Computed values

compound & space group & system & method & remark & result & experiment \\
\hline
HfTiNbZn & P4mm & - & SevenNet-l3i5 (machine-learned potential) & - & elastic constant C44 41.60 GPa; Poisson's ratio (Hill average) 0.391 & - \\
Y2S3 & C2/m, #12 & - & PBEsol & - & formation energy -2.14 eV per atom & Y2S3 (P21/m): formation enthalpy -1180 kJ/mol (298 K) \\
AgCuGa2Te3S & Cm, #8 & - & BEEF-vdW & without LO-TO splitting & highest zone-center phonon frequency 273 cm⁻¹ & - \\
Li2MgThTe4 & P2/m, #10 & - & r2SCAN & - & computed band gap 1.37 eV & - \\
palmierite-type Sr3V2O8 & - & -3.6% biaxial strain in the (0001) plane & r2SCAN & - & strain normal to the (0001) plane 2.388 % & - \\
ordered AgI0.25Cl0.25Br0.5 & I-4, #82 & - & PET-OMat-S (machine-learned potential) & - & volume 31.6 Å³ per atom & - \\
WRuCu2 & Ama2, #40 & - & r2SCAN & - & volume 13.2 Å³ per atom & - \\
IrCu2 & P-62m & - & MACE-MPA-0 (machine-learned potential) & - & volume 13.3 Å³ per atom & - \\